Computed values

Crystal; Symmetry; Case; Functional; Result
VSiC₂; P6₃mc, hexagonal; -0.75% [1-100] uniaxial strain; MACE-MPA-0 (machine-learned potential); "energy relative to the unstrained cell 0.455 meV/atom; uniaxial stress, positive in tension -1.704 GPa"
CdZnTe₂; P-4m2, tetragonal; -; DFT-PBEsol; mean electron effective mass 0.07 m_e